compound & case & theory & net spin magnetization integrated over the cell [μB] & highest spin moment of any atom [μB] & magnitude of the largest atomic orbital magnetic moment [μB] \\
\hline
post-perovskite MgGeO₃ & niobium replacing germanium, 1 in 6 & PBEsol+SOC & 0.967 & 0.611 & 0.056 \\